According to DFT (r2SCAN), trigonal ordered ZnS0.5Se0.25Te0.25 in P3m1, trigonal (+2% uniaxial strain along [0001], other dimensions held) has an electron effective mass m* of 0.16 mₑ. At the TASK level, monoclinic Ga2Si2O7 in C2/m, monoclinic (-3.6% uniaxial strain along [001], other dimensions held) shows an electron effective mass m* of 0.46 mₑ. At the AM05 level, NpRh2Ge2 in I4/mmm (+1% biaxial strain in the (110) plane) shows a density of states within about 0.2 eV of the Fermi energy of 2.115 states/eV per atom, an electron spin polarization in an energy window around EF of 78.71 % and a maximum local spin moment of 3.744 μB. At the DFT (PBEsol) level, HfZrIr2Co2Cd2 in P-4m2 (on the lattice of HfZrIr2Co2In2) shows a density of states within about 0.2 eV of the Fermi energy of 0.401 states/eV per atom, a polycrystalline shear modulus in the Voigt-Reuss-Hill approximation of 57.94 GPa, a Hill Young's modulus EH of 156.4 GPa, a C11 of 271.8 GPa, a C12 of 91.85 GPa and a C13 of 154.5 GPa.